We ran rev-vdW-DF2 with HSE06 band edges on Sc on Cd's site in wurtzite CdS in P63mc (with the pure elements as reservoirs) (remark: not checked against measurements) and found that its defect formation energy with E<sub>F</sub> halfway between the VBM and CBM is -2.97 eV and its defect charge state q (E<sub>F</sub> at midgap) is 1 e.

We ran PBEsol on HSE06 geometries on a lithium substitutional on gallium next to an arsenic substitutional on nitrogen in wurtzite GaN (charge -1, spin 1/2, about C3v symmetry, nucleus: Ga with 4 N at 1.96 to 1.97 Å, 3.49 Å from the atom with the most spin) (remark: the isotropic part lacks core polarization) and found that its gallium-69 contact hyperfine constant is 0.31 MHz and its dipolar hyperfine coupling T(⁶⁹Ga) (A∥ = A<sub>iso</sub> + 2T) is 0.41 MHz.

When a reaction intermediate of Rh(CH<sub>3</sub>)F<sub>5</sub> + Al(CH<sub>3</sub>)<sub>3</sub> → Rh(CH<sub>3</sub>)<sub>2</sub>F<sub>4</sub> + Al(CH<sub>3</sub>)<sub>2</sub>F (ligand exchange, gas phase) (quartet, whose only reacting bonds are the old Al-C and the new Al-F, off the path) is calculated with ωB97M-V//ωB97X-D3(BJ) (remark: not checked against measurements; a species has a lower, rearranged form; a species is a high-lying quartet, not what would really form), the ΔH_298 with respect to the isolated reactants is -502.3 kJ/mol.

We ran r2SCAN+rVV10 on the reaction N-H* + SiH3Me → N-SiH2Me* + H2 (first ligand exchange) on β-Si<sub>3</sub>N<sub>4</sub>(0001) surface with 6.0 NH<sub>2</sub>/nm² and 6.0 NH/nm² (computational cell spanning 1.50 nm^2) and found that its vacuum-referenced highest occupied level of the unreacted slab is -4.24 eV, its lowest unoccupied orbital energy of the unreacted slab on the vacuum scale is -0.54 eV and its change in the supercell dipole moment along the outward surface normal from the pre-reaction surface to the TS is -0.44 e Å.

We ran LAK on r2SCAN geometries on an In atom (with a share of the trapped electrons; neighbours O at 2.05, 2.16, 2.27 and 2.29 Å; nearest metal Ga at 2.57 Å; 3.15 Å from the defect) at interstitial H (charge -1; as a hydroxyl; nearest metals Ga at 2.3 Å, Zn at 2.5 Å, Zn at 2.8 Å, Ga at 2.9 Å and In at 2.9 Å) in amorphous In-Ga-Zn oxide (In:Ga:Zn = 2:3:1) (remark: such values missed their lab check, which had only other elements; a learned potential made the glass; it may ionize in a larger cell; metals trap two of the electrons, and in HSE06 such forms are almost never as stable as charge +1) and found that its quadrupole coupling constant C_Q of ¹¹⁵In is -408 MHz and its EFG asymmetry parameter η is 0.34.

When the reaction SiCH₃(a) → CH₃(a) + Si(a) on Mo₅Si₃(110) (Si termination) is calculated with rev-vdW-DF2 (remark: a much lower path may exist), the breaking C-Si bond distance at the TS is 2.22 Å, the abs(ν<sub>imag</sub>) at the TS, rigid slab is 205 cm^-1, the net QTAIM charge on the adsorbate in the transition state is -0.11 e and the zero-point energy correction to the forward activation energy is -0.05 eV.

We ran r2SCAN + one-dimensional multiphonon theory with HSE06 coupling on N on Si's site next to Sn on Si's site in diamond cubic Si in Fd-3m (net spin 1 μB at charge 0 and 0 μB at charge -1) (remark: from an extrapolated curve; other routes probably dominate; such values missed their lab check badly, and real capture can be far faster) and found that its direct non-radiative multiphonon capture cross-section for holes at 300 K, defect initially in charge state -1 is 3.8e-17 cm².

We ran r2SCAN+rVV10 on Mn_4 on clean C54 TiSi<sub>2</sub>(001) (unreacted with the surface) (remark: this method missed its lab check; rests on an intact structure that is metastable against reacting with the surface; its magnetic state differs between methods; the thin slab distorts; the surface is metastable, as it has a lower form) and found that its heaped or upright form energy, taken relative to the flat-lying form is 1.08 eV.